Calculated properties

A neutral Ge-on-Mg antisite in YbMgGe (Pnma) (24-atom cell, from the pure elements) was studied in PET-OMat-S (machine-learned potential) (remark: doubtful: it relaxed to a cell whose proportions differ from the given one's by over 8%), where its formation enthalpy equals 0.27 eV.
A neutral Sb vacancy defect in a sheet of TiSbSe4 (36 atoms per supercell, pure elements as reference) was studied in GGA-PBEsol, where its formation enthalpy equals 1.86 eV.
Neutral Zr on the Zn site in Zr3PdZn2 (P4/mmm) (24 atoms per supercell, pure elements as reference) was studied in r²SCAN, where its formation enthalpy equals 1.02 eV.
Within GGA-PBEsol, a neutral Y vacancy defect in Mg3Y3PtCuAl (P3) (27 atoms per supercell, pure elements as reference) is found to have a formation enthalpy of 2.91 eV.
Neutral Ge on the Ti site (14-fold site) in Ti5Ge2Si (Fmmm) (32 atoms per supercell, pure elements as reference) was studied in HSE06 (remark: doubtful: it includes the strain energy of another functional's geometry), where its formation enthalpy equals 1.89 eV.
Within r2SCAN+D3(BJ)-ATM, neutral Zn on the Ag site (11-fold site) in MgAg5Zn (P4/mmm) (28 atoms per supercell, pure elements as reference) is found to have a formation enthalpy of 0.12 eV.
Within GGA-PBEsol, the neutral Cu interstitial in ordered Ga0.25Al0.75P0.25As0.75 (P3m1) (32 atoms per supercell, pure elements as reference) is found to have a formation enthalpy of 1.61 eV.
Within HSE06, the neutral B interstitial in Ti2Ni3Cu3 (R32) (32 atoms per supercell, pure elements as reference) (remark: doubtful: it includes the strain energy of another functional's geometry) is found to have a formation enthalpy of 1.02 eV.